## gaseous PdCpH, name: (cyclopentadienyl)hydridopalladium
PBE0-D3(BJ)//ωB97X-D3(BJ) results
remark: not checked against measurements; lacks the spin-orbit correction
vertical electron detachment energy of the anion: 2.10 eV

## gaseous Si(OMe)3(Me-amd), name: (N,N'-dimethylacetamidinato)trimethoxysilane
PBE0-D3(BJ)//ωB97X-D3(BJ) results
remark: not checked against measurements; the ion is at best metastable
vertical electron detachment energy of the anion: 1.04 eV